PET-OMat-S (machine-learned potential) run on Hf3TaNb2Au2 (I4mm) finished: isotropic shear modulus μ (Hill approximation) = 43.96 GPa, isotropic Young's modulus in the Voigt–Reuss–Hill (VRH) scheme = 119.4 GPa, highest zone-center phonon frequency of the computed cell = 191.5 1/cm, alloy formation enthalpy from the P4/mmm parent compounds Ta2NbAu and Hf2NbAu = -9.169 meV/atom, Hill-averaged Poisson ratio = 0.358, polycrystalline longitudinal elastic wave velocity vl = 3.777 km/s
PET-MAD-S 1.6 (machine-learned potential) run on Sc2PdCuAl4 (Amm2, #38) finished: formation energy = -0.65 eV per atom
r2SCAN run on Rb2HOBr (P2_1/m, #11) finished: average ε∞ = 2.413, direction-averaged n(0) = 1.553
r²SCAN+D3(BJ) run on Zr2Sn3S10 (P-3m1, #164) finished: lowest zone-center optical phonon frequency (negative if imaginary) = 15.81 1/cm
PBEsol run on HgGa2S2Se2 (C2, #5) finished: calculated smallest valence-to-conduction band gap at the same k-point = 1.167 eV
HSE06 run on δ-TiCu (P4/mmm, #123) finished: highest zone-center phonon frequency of the computed cell = 282.8 1/cm
HSE06 run on ordered Ge0.5Si0.5C (P-4m2, #115), under 2.5 GPa finished: calculated smallest valence-to-conduction band gap at the same k-point = 2.665 eV
LDA run on RhCu2Zn3 (P4/mmm, #123) finished: D(E) averaged from about 0.2 eV below to about 0.2 eV above EF = 0.298 states/eV per atom
HSE06 run on MgAgInSn (P3m1, #156) finished: lowest zone-center optical phonon frequency (negative if imaginary) = 64.26 1/cm
HSEsol run on Eu2PdPtGe6 (Amm2, #38) finished: average volume per atom = 19.6 A^3/atom
HSE06 run on Cs2SnCd2Te4 (C2/m) finished: lowest zone-center optical phonon frequency (negative if imaginary) = 14.51 1/cm
PBEsol run on CoPt3 (C2/m), +1.2% biaxial strain in the (001) plane finished: lowest zone-center optical phonon frequency (negative if imaginary) = 85.15 1/cm
LDA run on InSe3 (P1, #1) finished: formation energy = -0.24 eV per atom
PBEsol run on Nb2CSi (P6_3/mmc, #194) finished: c33 = 334.2 GPa, c44 = 197.4 GPa, Hill-averaged Poisson ratio = 0.275, polycrystalline longitudinal elastic wave velocity vl = 7.402 km/s, vt (polycrystal) = 4.122 km/s, elastic-constant Debye temperature TD = 571.9 K
BLYP run on MgCdZn2Se4 (I-42m) finished: directionally averaged hole effective mass (harmonic mean) = 0.288 mₑ
PBEsol run on Ga3B2As4Sb (R3m) finished: lowest zone-center optical phonon frequency (negative if imaginary) = 45.86 1/cm
MACE-MPA-0 (machine-learned potential) run on ordered Rb0.5Na0.5AgTe (P-3m1, #164) finished: c44 = 11.53 GPa, Hill-averaged Poisson ratio = 0.275, polycrystalline longitudinal elastic wave velocity vl = 2.808 km/s, vt (polycrystal) = 1.565 km/s, elastic-constant Debye temperature TD = 166.1 K
PBEsol run on Bi2SeS (R3m) finished: average volume per atom = 25.3 A^3/atom
PBEsol run on Co2Ni3Cu (P4/mmm, #123) finished: average volume per atom = 10.5 A^3/atom
r2SCAN run on ScAl4Sb4P (I-4, #82) finished: directionally averaged hole effective mass (harmonic mean) = 0.859 mₑ, isotropic shear modulus μ (Hill approximation) = 22.27 GPa, isotropic Young's modulus in the Voigt–Reuss–Hill (VRH) scheme = 59.16 GPa, c11 = 79.87 GPa, c12 = 43.03 GPa, c13 = 47.06 GPa
HISS run on Al2B2PAs3 (Cm, #8) finished: average volume per atom = 17.2 A^3/atom
HSE06 run on In3Ga2Tl2P7 (R3m, #160) finished: calculated Eg = 0.73 eV
rVV10 run on La2NiZn (Amm2) finished: calculated Eg = 0.00 eV
r2SCAN run on zinc silicate (I-42m, #121), under uniaxial strain of +0.5% in the [001] direction finished: strain energy per atom = 0.037 meV/atom, longitudinal stress in uniaxial tension (+) or compression (−) = 0.238 GPa